reaction Ru(PhEt)* + O* → Ru* + cyclo[C(CH2CH3)CH(O)CHCHCHCH]* on Ru(10-11), PhEt: ethylbenzene / harmonic transition-state theory on RPBE//rev-vdW-DF2 (remark: the saddle is only one stage's, and another may be higher; DFT didn't follow the whole path) / log10 of the site-normalized forward rate constant in s⁻¹ at unit coverages, 200 °C: -17.8 / log10 of the site-normalized forward rate constant in s⁻¹ at unit coverages, 300 °C: -12.6 / log10 of the site-normalized forward rate constant in s⁻¹ at unit coverages, 400 °C: -8.9 / log10 of the backward rate constant in site⁻¹ s⁻¹ at 300 °C and unit coverages: 1.3
2H-tungsten diselenide, oxygen–chlorine defect pair (O_Se–Cl_Se), 2H polytype, at the measured lattice, charge +1, C3v symmetry, local vibrational mode: the 3rd highest of 4 / RPBE (remark: may lie within the host's longitudinal optical band) / ν_harm: 307 1/cm
Al3Pd2 (P-3m1, No. 164), interstitial oxygen (O_i), displacing one Pd atom from its lattice site / r2SCAN + defect scattering theory (remark: not checked against measurements; less reliable, as a host atom has left its site) / average residual resistivity per at.% over crystal directions, dilute limit: 28.6 μΩ cm per at.% / specific residual resistivity along the a axis (dilute limit): 24.8 μΩ cm per at.% / out-of-plane (c-axis) residual resistivity per at.%, dilute limit: 36.1 μΩ cm per at.%
diamond-cubic Ge (Fd-3m), Bi on Ge's site next to C on Ge's site, at the measured lattice, charge 0, C3v symmetry / DFT (r2SCAN) (remark: the cell may be too small) / average distance between the defect C and its 3 neighbouring Ge atoms in a supercell of 64 lattice sites sampled at a single k-point: 2.056 Å / total spin magnetic moment: 1 μB
SiHCl2 adsorbed on Co/Si-terminated CoSi(100) precovered with 3.2 Me-amd per nm², 1.56 nm² cell, Me-amd: N,N'-dimethylacetamidinate / r2SCAN+rVV10//rev-vdW-DF2 (remark: the same calculation in rev-vdW-DF2 missed its lab check on clean surfaces; the layer has a lower arrangement that the search missed; the slab's lower magnetic state isn't used; the clean surface's cell may differ in width) / adsorption energy relative to that on the clean surface (positive = destabilized): 1.00 eV
Ti at the (221)[1-10] Σ9 STGB of fcc Ir, substitutional at Ir site, 2.25 solute atoms/nm² / DFT (r2SCAN) / d_min(Ti-Ir): 2.62 Å / Bader charge q_B of the Ti impurity: 1.64 e / additional expansion perpendicular to the boundary plane vs. the clean boundary: 0.00 Å
vanadium disilicide (VSi2) (P6_222, No. 180), C40 structure, (11-21)[-12-1-3] shear, all other stress components relaxed / DFT (PBEsol) / Cauchy shear stress τ under 21% shear deformation: 22.5 GPa / Cauchy shear stress τ under 24.5% shear deformation: 22.1 GPa / Cauchy shear stress τ under 28% shear deformation: 20.0 GPa
aqueous [Ge(C6H5O)(OH)4]⁻ ion, trigonal bipyramidal, singlet, ligand bound by 1 phenolic O; ligand, in any protonation state: phenolate / B3LYP-D4/C-PCM with no outer waters / internuclear distance between the most positively charged H and the O bonded to it: 0.970 Å / ZPE: 390.0 kJ mol⁻¹ / CN of Ge: 5